Compound; Symmetry; Case; Functional; Remark; ΔE_sub [eV]
ZrPt₂S₂Te₄; P3m1; P dopant on a S site (site 2 of 2), site fraction 1/8; PET-OMat-S (machine-learned potential); doubtful: it includes the strain energy of another functional's geometry; 0.09
RhHg₂; P4/mmm; Mg dopant on a Hg site, site fraction 1/16; GGA-PBEsol; -; -0.68